Simulation summary

orthorhombic MgBa₂O₃ (Immm) by r2SCAN => volumetric mass density 5.44 g/cm3, energy relative to the most stable decomposition products 186 meV atom⁻¹, E_coh per atom 5.03 eV per atom
triclinic Mo₂Fe₅Na₃O₁₀ (P1̄) by r²SCAN+U => mean atomic volume 10.8 A^3/atom
tetragonal BaSi₃ (I4/mmm) by PBE => net spin moment 0.00 μB/atom
orthorhombic CrSbO₄ (Cmmm) by r²SCAN+U => G-modulus 119 GPa, Young modulus 304 GPa
orthorhombic BeCa₂P₂ (Ibam) by LAK => computed energy gap 1.36 eV
cubic Cu₃NaO₄ (Pm3̄n) by r2SCAN (remark: the magnetic order is undecided) => maximum local magnetic moment 0.27 μB, magnetization 0.00 T, absolute spin polarisation at the Fermi level 0.0 %, FM stabilisation energy against the most favourable competing order -3.4 meV per magnetic atom
LiBa2TiN3 (P4/nmm) by r2SCAN => volumetric mass density 5.33 g/cm3, E_coh per atom 4.56 eV per atom, DOS at the Fermi level 0.03 per eV per atom
Sc3Ti3Al2Ge2 (P21/m) by PBE => volumetric mass density 4.32 g/cm3, energy relative to the most stable decomposition products 44 meV atom⁻¹, E_coh per atom 4.82 eV per atom, DOS at the Fermi level 0.86 per eV per atom